Computed values

crystal  space group  functional  volume [Å3/atom]
MnFe2SiN4  I-42m  r²SCAN  10.8